Simulation summary

r²SCAN predicts that cubic Nb₈Ga₇InBa₁₆O₄₈ [#225] has a shear modulus G of 91 GPa and a Young's modulus of elasticity of 232 GPa. r²SCAN+rVV10 predicts that Mn2Ga2S5 [P-3m1] has a shear modulus G of 26 GPa and a Young's modulus of elasticity of 65 GPa. r²SCAN predicts that Ru2TiGe [P4/mmm] has a shear modulus G of 96 GPa and a Young's modulus of elasticity of 255 GPa. r²SCAN+U gives cubic Mo₂Ga₃Lu₃O₁₂ [#230] a shear modulus G of 70 GPa and a Young's modulus of elasticity of 186 GPa. r²SCAN gives orthorhombic Be₄SiO₆ [#21] a shear modulus G of 128 GPa and a Young's modulus of elasticity of 311 GPa. r²SCAN gives triclinic ZnIr₅NiLi₃ [#1] a shear modulus G of 77 GPa and a Young's modulus of elasticity of 203 GPa. r²SCAN predicts that NaPtGa2Al4 [P4/mmm] has a shear modulus G of 36 GPa and a Young's modulus of elasticity of 95 GPa. r²SCAN gives orthorhombic Bi₂In₂Na₂Sb₅As [#31] a shear modulus G of 12 GPa and a Young's modulus of elasticity of 31 GPa.